Calculated properties

r2SCAN+rVV10 predicts that the reaction Hf(SCH3)3* + F* → Hf vacancy + HfF(SCH3)3(g) at a top Hf atom (originally bonded to 6 F) on HfF4 (100) (cell area 1.52 nm²) (remark: not checked against measurements; a state may be metastable) has a desorption energy of the etch product of 4.11 eV. HSE06-D3(BJ)//r2SCAN+rVV10 gives the reaction InCl3(THF)* + 3 H* (on O) → In vacancy holding 3 H + InCl3(THF)(g) at a top In atom (originally bonded to 5 O) on clean bixbyite In2O3(111) (cell area 1.78 nm²) (remark: not checked against measurements; a state may be metastable; the last uptake includes an O atom's return to its site) a desorption energy of the etch product of 2.93 eV. HSE06-D3(BJ)//r2SCAN+rVV10 gives the reaction Al(py)* + 3 F* → Al vacancy + AlF3(py)(g) (py = pyridine) at a top Al atom (originally bonded to 2 O and 2 F) on a-Al2O3 with an areal fluorine density of 7.2×10¹⁴ cm⁻² (cell area 1.11 nm²) (remark: not checked against measurements; one patch of a glass that a learned potential made; the surface is metastable, as it has a lower form) a desorption energy of the etch product of 3.22 eV. r2SCAN+rVV10 gives the reaction Co(C2H5)* + Cl* → Co vacancy + CoCl(C2H5)(g) at a top Co atom (originally bonded to 5 Cl) on CoCl2 (10-14) (cell area 1.49 nm²) (remark: not checked against measurements; another spin state is close in energy; its electronic state is in doubt) a desorption energy of the etch product of 2.38 eV. RPBE//r2SCAN+rVV10 gives the reaction Cu(acnac)* + H* (on O) → Cu vacancy holding 1 H + Cu(acnac)(g) (acnac = 4-iminopent-2-en-2-olate) at a top Cu atom (originally bonded to 1 O) on bare Cu2O(111) (1.24 nm² cell) (remark: not checked against measurements; its electronic state is in doubt) a desorption energy of the etch product of 1.07 eV. ωB97M-V//r2SCAN+rVV10 predicts that the reaction Mn(CH3)2* → Mn vacancy + Mn(CH3)2(g) at a top Mn atom (originally bonded to 5 Cl) on MnCl2 (10-14) (cell area 1.58 nm²) (remark: not checked against measurements; a state may be metastable) has a desorption energy of the etch product of 2.05 eV. r2SCAN+rVV10 predicts that the reaction ZrI3* + F* → Zr vacancy + ZrFI3(g) at a top Zr atom (originally bonded to already come out onto the surface, 6.4 Å from its site, and has 6 F) on fluorinated monoclinic ZrO2(-111), with 18.0 F per nm² (in a rebuilt form of the surface, 1.33 nm² cell) (remark: not checked against measurements; the surface has many rebuilt forms, and lower ones may exist; the surface is metastable, as it has a lower form) has a desorption energy of the etch product of 2.37 eV. RPBE//r2SCAN+rVV10 gives the reaction Ni(OH)2* → Ni vacancy + Ni(OH)2(g) at a top Ni atom (originally bonded to 5 Cl) on NiCl2 (10-14) (cell area 1.44 nm²) (remark: not checked against measurements) a desorption energy of the etch product of 2.20 eV. ωB97M-V//r2SCAN+rVV10 gives the reaction HfCl3* + F* → Hf vacancy + HfFCl3(g) at a top Hf atom (originally bonded to 6 F) on amorphous-state HfOF2 (cell area 1.39 nm²) (remark: not checked against measurements; one site of one small amorphous model) a desorption energy of the etch product of 2.96 eV. r2SCAN+rVV10 gives the reaction Mg(OH)* + Cl* → Mg vacancy + MgCl(OH)(g) at a top Mg atom (originally bonded to 5 Cl) on MgCl2 (10-14) (cell area 1.56 nm²) (remark: not checked against measurements) a desorption energy of the etch product of 4.24 eV. RPBE//r2SCAN+rVV10 predicts that the reaction Sn(HCOO)2* + 2 F* → Sn vacancy + SnF2(HCOO)2(g) at a top Sn atom (originally bonded to 5 O and 1 F) on fluorinated rutile SnO2(110), with 9.3 F per nm² (1.29 nm² cell) (remark: not checked against measurements; a state may be metastable; sensitive to the slab's thickness) has a desorption energy of the etch product of 0.50 eV. r2SCAN+rVV10 predicts that the reaction CuCl2(N2H4)* → CuCl2(N2H4)(g) at the added Cu atom (originally bonded to 3 Cu) on Cu(111) with an adatom (1.37 nm² cell) (remark: not checked against measurements) has a desorption energy of the etch product of 3.27 eV. RPBE//r2SCAN+rVV10 predicts that the reaction ZnCl2* → Zn vacancy + ZnCl2(g) at a top Zn atom (originally bonded to 5 F) on ZnF2 (110) (cell area 1.65 nm²) (remark: not checked against measurements; a state may be metastable) has a desorption energy of the etch product of 0.66 eV. rev-vdW-DF2//r2SCAN+rVV10 gives the reaction La(acac)* + 2 F* → La vacancy + LaF2(acac)(g) at a top La atom (originally bonded to 9 F) on LaF3 (0001) (cell area 1.33 nm²) (remark: not checked against measurements) a desorption energy of the etch product of 4.91 eV. rev-vdW-DF2//r2SCAN+rVV10 predicts that the reaction Ga(Me2amd)* + 2 F* → Ga vacancy + GaF2(Me2amd)(g) (Me2amd = N,N'-dimethylacetamidinate) at a top Ga atom (originally bonded to 3 F and 2 O) on surface-fluorinated β-Ga2O3(010), 11.6 F nm⁻² (cell area 1.37 nm²) (remark: not checked against measurements; the surface is metastable, as it has a lower form) has a desorption energy of the etch product of 4.57 eV. HSE06-D3(BJ)//r2SCAN+rVV10 predicts that the reaction Zr(NH3)2* + 4 F* → ZrF4(NH3)2(g) at the added Zr atom (originally bonded to 6 F) on β-ZrF4(100) with one ZrF4 adunit (cell area 1.54 nm²) (remark: not checked against measurements) has a desorption energy of the etch product of 2.80 eV. r2SCAN+rVV10 gives the reaction Sn(py)2* + 4 F* → Sn vacancy + SnF4(py)2(g) (py = pyridine) at a top Sn atom (originally bonded to 6 F) on SnF4(001) (1.65 nm² cell) (remark: not checked against measurements; a state may be metastable) a desorption energy of the etch product of 4.50 eV. r2SCAN+rVV10 predicts that the reaction In(HCOO)2* + F* → In vacancy + InF(HCOO)2(g) at a top In atom (originally bonded to 6 F) on InF3(01-12) (1.17 nm² cell) (remark: not checked against measurements; a state may be metastable) has a desorption energy of the etch product of 4.77 eV. ωB97M-V//r2SCAN+rVV10 gives the reaction Zn(CH3CN)* + 2 F* → Zn vacancy + ZnF2(CH3CN)(g) at a top Zn atom (originally bonded to 4 F and 1 O) on fluorinated wurtzite ZnO(10-10), with 11.9 F per nm² (1.34 nm² cell) (remark: not checked against measurements; the surface is metastable, as it has a lower form) a desorption energy of the etch product of 2.96 eV. ωB97M-V//r2SCAN+rVV10 predicts that the reaction HfI2* + 2 Cl* → Hf vacancy + HfCl2I2(g) at a top Hf atom (originally bonded to 4 O and 3 Cl) on chlorinated monoclinic HfO2(-111) surface at a Cl coverage of 9.2 nm⁻² (cell area 1.31 nm²) (remark: not checked against measurements; includes the strain of a crowded layer; may include a rearrangement of the surface) has a desorption energy of the etch product of 1.72 eV. r2SCAN+rVV10 predicts that the reaction YCl3(NH3)* + 3 H* (on O) → Y vacancy holding 3 H + YCl3(NH3)(g) at a top Y atom (originally bonded to 5 O) on bare bixbyite Y2O3(111) (1.94 nm² cell) (remark: not checked against measurements; a state may be metastable) has a desorption energy of the etch product of 5.69 eV. RPBE//r2SCAN+rVV10 gives the reaction Ag(PMe3)2* + Cl* → Ag vacancy + AgCl(PMe3)2(g) at a top Ag atom (originally bonded to 4 Cl) on AgCl (100) (cell area 1.81 nm²) (remark: not checked against measurements; a state is an ion pair, not a neutral adsorbed molecule; a state may be metastable; the whole slab distorted, so it may not be the real surface) a desorption energy of the etch product of -0.09 eV. r2SCAN+rVV10 gives the reaction Cu(CH3CN)* + 2 Cl* → Cu vacancy + CuCl2(CH3CN)(g) at a top Cu atom (originally bonded to 4 Cl) on CuCl2(001) (1.67 nm² cell) (remark: not checked against measurements; a lower magnetic state may exist; a state may be metastable; another spin state is close in energy; includes a change of distant moments) a desorption energy of the etch product of 2.37 eV. ωB97M-V//r2SCAN+rVV10 predicts that the reaction Zn(C2H5)2* → Zn vacancy + Zn(C2H5)2(g) at a top Zn atom (originally bonded to 4 Cl) on δ-ZnCl2(100) (1.82 nm² cell) (remark: not checked against measurements; a state may be metastable) has a desorption energy of the etch product of 1.42 eV. HSE06-D3(BJ)//r2SCAN+rVV10 predicts that the reaction YH3* → Y vacancy + YH3(g) at a top Y atom (originally bonded to 8 F) on YF3(010) (1.66 nm² cell) (remark: not checked against measurements) has a desorption energy of the etch product of 6.38 eV. ωB97M-V//r2SCAN+rVV10 predicts that the reaction Mg(py)* + 2 F* → Mg vacancy + MgF2(py)(g) (py = pyridine) at a top Mg atom (originally bonded to 5 F) on MgF2 (110) (cell area 1.58 nm²) (remark: not checked against measurements) has a desorption energy of the etch product of 6.01 eV. r2SCAN+rVV10 gives the reaction LiBr* → Li vacancy + LiBr(g) at a top Li atom (originally bonded to 5 F) on LiF (100) (cell area 1.18 nm²) (remark: not checked against measurements) a desorption energy of the etch product of 3.33 eV. ωB97M-V//r2SCAN+rVV10 gives the reaction Al(NMe2)3* → Al vacancy + Al(NMe2)3(g) at a top Al atom (originally bonded to 5 F) on amorphous-state AlF3 (cell area 1.39 nm²) (remark: not checked against measurements; one site of one small amorphous model) a desorption energy of the etch product of 4.31 eV. HSE06-D3(BJ)//r2SCAN+rVV10 gives the reaction Ga(hfac)* + 2 F* → Ga vacancy + GaF2(hfac)(g) at a top Ga atom (originally bonded to 6 F) on sixfold-coordinated site on GaF3(01-12) (cell area 2.01 nm²) (remark: not checked against measurements) a desorption energy of the etch product of 4.00 eV. RPBE//r2SCAN+rVV10 predicts that the reaction Cu(CH3COO)* → Cu vacancy + Cu(CH3COO)(g) at a top Cu atom (originally bonded to 3 Cl) on CuCl (110) (cell area 1.60 nm²) (remark: not checked against measurements; the whole slab distorted, so it may not be the real surface) has a desorption energy of the etch product of 1.59 eV. RPBE//r2SCAN+rVV10 predicts that the reaction La(NH3)* + 3 Cl* → La vacancy + LaCl3(NH3)(g) at a top La atom (originally bonded to 8 Cl) on LaCl3 (10-10) (cell area 1.96 nm²) (remark: not checked against measurements) has a desorption energy of the etch product of 1.95 eV. ωB97M-V//r2SCAN+rVV10 predicts that the reaction Zr(CF3COO)* + 3 F* → Zr vacancy + ZrF3(CF3COO)(g) at a top Zr atom (originally bonded to 6 F) on β-ZrF4(100) surface (cell area 1.54 nm²) (remark: not checked against measurements) has a desorption energy of the etch product of 4.18 eV.